Computed values

| Formula | Symmetry | observed | Functional | B0 [GPa] |
|---|---|---|---|---|
| cubic boron arsenide | F-43m | bulk modulus 148 GPa (cubic) | PBE | 132 |
| diamond-cubic germanium | - | bulk modulus 77 GPa (diamond structure, single crystal) | GFN1-xTB (tight binding) | 70 |
| 3R-molybdenum sulfide selenide | - | - | PET-MAD-S 1.6+D3(BJ) (machine-learned potential) | 46 |
| CaHfSi2 | Amm2 | - | LDA | 105 |
| NiAgIn | P3m1 | - | PBEsol | 128 |
| fcc cobalt | - | bulk modulus 187 GPa (fcc) | optB88-vdW | 210 |
| In6AsSb5 | P3m1 | - | PET-MAD-S 1.6 (machine-learned potential) | 45 |
| YScN2 | C2/m | - | PET-MAD-S 1.6 (machine-learned potential) | 159 |
| ordered Ba0.5Sr0.5F2 | R-3m | - | PBEsol | 70 |
| BiGaO3 | R32 | - | SevenNet-0 (machine-learned potential) | 150 |
| BaCd11 | I41/amd | - | SevenNet-0 (machine-learned potential) | 40 |
| Ta2Mo3 | Fmmm | - | PBE | 232 |
| antiperovskite Ca3NBi | Pm-3m | - | PBEsol | 59 |
| ordered Ga0.8Al0.2P | Imm2 | - | PBE | 78 |
| AlCu | P4/mmm | - | r²SCAN | 128 |
| In3GaTe2Se2 | P3m1 | - | MACE-MPA-0+D3(BJ) (machine-learned potential) | 28 |